First-principles data

SnGe3Si6 [R3m, rhombohedral], biaxial ε∥ = +1.2%, (0001) plane
functional: PBEsol
atomic volume: 22.5 A^3/atom